Ca2RhPd in P4/mmm; r2SCAN; absorption cross section per unit volume of a small sphere in water from 400 to 700 nm 36 μm²/μm³; absorption cross section per unit volume of a small sphere in water from 700 to 1350 nm 5.1 μm²/μm³
IrRhCrV in Pmmm, no. 47; r2SCAN; absorption cross section per unit volume of a small sphere in water from 400 to 700 nm 8.1 μm²/μm³; absorption cross section per unit volume of a small sphere in water from 700 to 1350 nm 2.5 μm²/μm³
La8MgAl7O24 in Pm-3m; r2SCAN; absorption cross section per unit volume of a small sphere in water from 400 to 700 nm 0.33 μm²/μm³; absorption cross section per unit volume of a small sphere in water from 700 to 1350 nm 1.1 μm²/μm³
Y3IrAl3Sn2 in P-62m; r2SCAN; absorption cross section per unit volume of a small sphere in water from 400 to 700 nm 10 μm²/μm³; absorption cross section per unit volume of a small sphere in water from 700 to 1350 nm 3.3 μm²/μm³
Al3Ba4Si5 in P-6m2, no. 187; r2SCAN; absorption cross section per unit volume of a small sphere in water from 400 to 700 nm 13 μm²/μm³; absorption cross section per unit volume of a small sphere in water from 700 to 1350 nm 10 μm²/μm³
Al4Au3NiCa2 in P-4m2, no. 115; r2SCAN; absorption cross section per unit volume of a small sphere in water from 400 to 700 nm 23 μm²/μm³; absorption cross section per unit volume of a small sphere in water from 700 to 1350 nm 4.6 μm²/μm³
ZnAu4Ti in C2/m, no. 12; r2SCAN; absorption cross section per unit volume of a small sphere in water from 400 to 700 nm 11 μm²/μm³; absorption cross section per unit volume of a small sphere in water from 700 to 1350 nm 4.8 μm²/μm³
AlWZr in Imma, no. 74; r2SCAN; absorption cross section per unit volume of a small sphere in water from 400 to 700 nm 15 μm²/μm³; absorption cross section per unit volume of a small sphere in water from 700 to 1350 nm 4.1 μm²/μm³
Ir4Ba3Ge16 in I4/mmm, no. 139; r2SCAN; absorption cross section per unit volume of a small sphere in water from 400 to 700 nm 14 μm²/μm³; absorption cross section per unit volume of a small sphere in water from 700 to 1350 nm 6.2 μm²/μm³
Pb3InY2 in Cmmm, no. 65; r2SCAN; absorption cross section per unit volume of a small sphere in water from 400 to 700 nm 14 μm²/μm³; absorption cross section per unit volume of a small sphere in water from 700 to 1350 nm 4.2 μm²/μm³
InPdEr in P-62m, no. 189; r2SCAN; absorption cross section per unit volume of a small sphere in water from 400 to 700 nm 18 μm²/μm³; absorption cross section per unit volume of a small sphere in water from 700 to 1350 nm 6.4 μm²/μm³
Ag2SnSbS4 in Pmn21; r2SCAN+rVV10; absorption cross section per unit volume of a small sphere in water from 400 to 700 nm 15 μm²/μm³; absorption cross section per unit volume of a small sphere in water from 700 to 1350 nm 7.8 μm²/μm³